| Formula | Symmetry | Case | Method | Result |
|---|---|---|---|---|
| Ca2Cu3Zn | Fmmm | La substituting for Ca (next to 10 Cu and 2 Zn), 1 in 12 | r2SCAN | lattice constant a 7.884 Å; lattice constant b 8.412 Å; lattice constant c 14.58 Å; mean distance from the doped site to its 12 nearest neighbours 3.141 Å; change in volume per atom 0.834 % |
| In3Ga4P2As5 | Cm | - | HSE06 | volume 24.4 Å³ per atom |
| chalcopyrite zinc tin phosphide | - | tin-site hafnium (HfSn), 1/8 substitution | PBEsol | substitution energy -0.60 eV |
| Mg-Hf-Zn compound MgHfZn | No. 129 | (1 0 0) face, thickness t = 6.4 Å | HSEsol+SOC | work function 3.51 eV |